With r2SCAN+rVV10, we obtain for ZnIn2Te2S2 (space group P1) an average frequency weighted by the Zn partial VDOS of 139 cm^-1, an average frequency weighted by the In partial VDOS of 121 cm^-1, an average frequency weighted by the Te partial VDOS of 109 cm^-1 and an average frequency weighted by the S partial VDOS of 240 cm^-1.
Calculations on Ba2Bi2O2Te3 (space group C2/m) with r2SCAN+rVV10 yield an average frequency weighted by the Ba partial VDOS of 94 cm^-1, an average frequency weighted by the Bi partial VDOS of 82 cm^-1, an average frequency weighted by the O partial VDOS of 339 cm^-1 and an average frequency weighted by the Te partial VDOS of 84 cm^-1.
With r2SCAN+U, we obtain for Ba2Ni3F10 (space group C2/m) an average frequency weighted by the Ba partial VDOS of 99 cm^-1, an average frequency weighted by the Ni partial VDOS of 239 cm^-1 and an average frequency weighted by the F partial VDOS of 279 cm^-1.
Calculations on PtSe2F (space group P-1) with r2SCAN+rVV10 yield an average frequency weighted by the Pt partial VDOS of 134 cm^-1, an average frequency weighted by the Se partial VDOS of 181 cm^-1 and an average frequency weighted by the F partial VDOS of 235 cm^-1.
With r2SCAN meta-GGA, we obtain for Zr3Ni4Bi2Sb2 (space group I-42m) an average frequency weighted by the Zr partial VDOS of 178 cm^-1, an average frequency weighted by the Ni partial VDOS of 193 cm^-1, an average frequency weighted by the Bi partial VDOS of 102 cm^-1 and an average frequency weighted by the Sb partial VDOS of 145 cm^-1.
With r2SCAN meta-GGA, we obtain for SrCaCuO3 (space group C2/m) an average frequency weighted by the Sr partial VDOS of 155 cm^-1, an average frequency weighted by the Ca partial VDOS of 217 cm^-1, an average frequency weighted by the Cu partial VDOS of 228 cm^-1 and an average frequency weighted by the O partial VDOS of 365 cm^-1.
With r2SCAN meta-GGA, we obtain for SrTiTeO6 (space group P-31c) an average frequency weighted by the Sr partial VDOS of 124 cm^-1, an average frequency weighted by the Ti partial VDOS of 314 cm^-1, an average frequency weighted by the Te partial VDOS of 248 cm^-1 and an average frequency weighted by the O partial VDOS of 455 cm^-1.
Calculations on Cu3Au-type Mn3Ge with r2SCAN meta-GGA yield an average frequency weighted by the Mn partial VDOS of 192 cm^-1 and an average frequency weighted by the Ge partial VDOS of 161 cm^-1.
With r2SCAN meta-GGA, we obtain for MnPt (space group P4/mmm) an average frequency weighted by the Mn partial VDOS of 200 cm^-1 and an average frequency weighted by the Pt partial VDOS of 114 cm^-1.
Calculations on Co5SbO8 (space group C2/c) with r2SCAN+U yield a centroid of the phonon DOS of 350 cm^-1, a θD (from mean phonon frequency) of 672 K, a max. phononic bandgap width of 0 cm^-1, a ZPE of 65.1 meV atom⁻¹ and a specific isochoric heat capacity cv at T = 298 K of 0.497 J/g·K.
With r2SCAN meta-GGA, we obtain for NaBa3RuO6 (space group R-3c) an average frequency weighted by the Na partial VDOS of 212 cm^-1, an average frequency weighted by the Ba partial VDOS of 108 cm^-1, an average frequency weighted by the Ru partial VDOS of 253 cm^-1 and an average frequency weighted by the O partial VDOS of 360 cm^-1.
Calculations on Nb3Al2C (space group P4132) with r2SCAN meta-GGA yield an average frequency weighted by the Nb partial VDOS of 195 cm^-1, an average frequency weighted by the Al partial VDOS of 291 cm^-1 and an average frequency weighted by the C partial VDOS of 570 cm^-1.